Simulation summary

## hcp Au in P6_3/mmc
PET-OMat-S (machine-learned potential) results
lowest q = 0 optical phonon frequency ν_opt (minus sign if imaginary): 36.64 cm-1

## FeCu4S4 in I-42m, +2% strain applied along the [001] axis
DFT-r2SCAN results
net magnetization: 0.44 μ_B/atom

## CdAl4P4Te in R3m, -1% strain applied along the [11-20] axis
DFT-r2SCAN results
lowest q = 0 optical phonon frequency ν_opt (minus sign if imaginary): 31.84 cm-1

## SrCu2Te2 in I4/mmm, +1.2% strain applied along the [100] axis
HSE12s+SOC results
remark: without LO-TO splitting
highest optical phonon frequency at Γ: 136 cm-1

## CsYSe2 in R-3m
LAK results
remark: doubtful: it includes the strain energy of another functional's geometry
E_f: -1.97 eV/atom

## TiSe3 in P21/m
GFN1-xTB (tight binding) results
remark: doubtful
DOS within ~0.2 eV of EF: 0.210 states/eV per atom

## InAl3N3As in R3m
DFT-r2SCAN results
remark: doubtful: the k-mesh, or the interpolation on it, may be too coarse; without LO-TO splitting
highest optical phonon frequency at Γ: 747 cm-1

## ilmenite NiTiO3, -0.5% strain applied along the [0001] axis
DFT-HSE06 results
remark: not the ground state
avg. transverse strain εT: 0.113 %

## Rb2CsKAg4S4 in C2/m
DFT-PBEsol results
remark: without LO-TO splitting
highest optical phonon frequency at Γ: 281 cm-1

## Ca2WS5 in C2
DFT-r2SCAN results
calculated bandgap energy: 1.04 eV

## chalcopyrite CuAlS2
DFT-r2SCAN results
lowest q = 0 optical phonon frequency ν_opt (minus sign if imaginary): 82.29 cm-1

## Sr4Sb2O in I4mm, +1% strain applied along the [001] axis
DFT-PBEsol results
remark: doubtful
mean electronic dielectric constant ε∞: 8.667
directionally averaged long-wavelength refractive index: 2.944

## AuAlSe2 in P2/c
mBEEF results
calculated bandgap energy: 0.87 eV

## MoPtAl2 in P4/mmm
DFT-PBEsol results
remark: doubtful: differences from other cells or methods may come from unequal k-meshes, smearings or other settings
elastic stiffness coefficient c44: 114.7 GPa

## MgZrTa in Cmme
HSE12 results
DOS within ~0.2 eV of EF: 0.723 states/eV per atom

## Ga3AlN4 in R3m
r2SCAN+D3(BJ) results
E_f: -0.93 eV/atom